Simulation summary

ThSe2Br2 (P-1, no. 2) was studied in r²SCAN+rVV10, where its G equals 9 GPa and its Young's modulus E equals 23 GPa.
NaPbF3 (R3c, no. 161) was studied in r²SCAN, where its G equals 14 GPa and its Young's modulus E equals 36 GPa.
Within r²SCAN+U, Li2VSiO5 (P4/nmm, no. 129) is found to have a G of 68 GPa and a Young's modulus E of 169 GPa.
HfTiO4 (P-1, no. 2) was studied in r²SCAN+U, where its G equals 77 GPa and its Young's modulus E equals 202 GPa.
Mo5As4 (I4/m, no. 87) was studied in r²SCAN, where its G equals 91 GPa and its Young's modulus E equals 230 GPa.
La2InGa2 (P4/mbm, no. 127) was studied in r²SCAN, where its G equals 31 GPa and its Young's modulus E equals 79 GPa.
Within r²SCAN+rVV10, Y2O2Te (I4/mmm, no. 139) is found to have a G of 45 GPa and a Young's modulus E of 116 GPa.
Within r²SCAN, Fe3Pt4Ag (P4/mmm) is found to have a G of 68 GPa and a Young's modulus E of 184 GPa.
HfTa3C2 (P-3m1, no. 164) was studied in r²SCAN, where its G equals 140 GPa and its Young's modulus E equals 349 GPa.
Within r²SCAN, Bi6O8S (R-3, no. 148) is found to have a G of 22 GPa and a Young's modulus E of 47 GPa.
corundum-type Mg4Nb2O9 was studied in r²SCAN, where its G equals 80 GPa and its Young's modulus E equals 206 GPa.
PdCrSbO6 (P4_2nm, no. 102) was studied in r²SCAN+U, where its G equals 90 GPa and its Young's modulus E equals 238 GPa.
CuGePSe (Pca2_1, no. 29) was studied in r²SCAN, where its G equals 41 GPa and its Young's modulus E equals 105 GPa.
NaMgSb (P4/nmm, no. 129) was studied in r²SCAN, where its G equals 18 GPa and its Young's modulus E equals 44 GPa.
Within r²SCAN, Pd4CuHg3 (P4/mmm, no. 123) is found to have a G of 41 GPa and a Young's modulus E of 112 GPa.
Within r²SCAN+rVV10, wurtzite CdSe (P63mc) is found to have a G of 14 GPa and a Young's modulus E of 38.6 GPa. Experiment gives it a shear modulus of 15.3 GPa and a Young's modulus of 42 GPa.
Fe3Co5 (Cmmm, no. 65) was studied in r²SCAN, where its G equals 108 GPa and its Young's modulus E equals 275 GPa.
Within r²SCAN, YSc3O6 (Ia-3, no. 206) is found to have a G of 79 GPa and a Young's modulus E of 207 GPa.
Within r²SCAN, Ba4GdCu3O9 (Pm-3n, no. 223) is found to have a G of 55 GPa and a Young's modulus E of 142 GPa.
Within r²SCAN, HfTi3C4 (R-3m, no. 166) is found to have a G of 189 GPa and a Young's modulus E of 454 GPa.
SrRh2H7 (I4/mmm, no. 139) was studied in r²SCAN, where its G equals 18 GPa and its Young's modulus E equals 46 GPa.
Within PBEsol, CaCoIn5 (P4/mmm, no. 123) is found to have a G of 36 GPa and a Young's modulus E of 91 GPa.
PaCF (R-3m, no. 166) was studied in r²SCAN, where its G equals 71.8 GPa and its Young's modulus E equals 187 GPa.
MgAl2GeN4 (Pmn2_1, no. 31) was studied in r²SCAN, where its G equals 111 GPa and its Young's modulus E equals 278 GPa.